DFT results

LiLaIn3Ga3 [P-4m2]
functional: r2SCAN
average DOS within approximately ±0.4 eV of the Fermi level: 0.420 states/eV per atom
ΔH$_{mix}$ relative to LiLaIn$_6$ (P4/mmm) and LiLaGa$_6$ (P4/mmm): 19.12 meV/atom

NbSnS$_4$ [P2/m]
functional: MACE-MPA-0 (machine-learned potential)
remark: doubtful: it includes the strain energy of another functional's geometry
heat of formation: -0.60 eV per atom